Compound & Space group & System & Functional & Density of states within about 0.2 eV of the Fermi level [states/eV per atom] & Energy relative to the unstrained cell [meV/atom] & Mean in-plane stress, positive in tension [GPa] \\
\hline
monoclinic FrAgF$_{5}$ & C2/m & under biaxial strain of -1% in the (010) plane & DFT-PBEsol & 0.074 & 0.417 & -0.371 \\